| compound | space group | functional | electronic density of states near the Fermi level (within about 0.4 eV) [states/eV per atom] |
|---|---|---|---|
| CoAg3Cu2Sn6 | P-3m1 | LDA | 0.462 |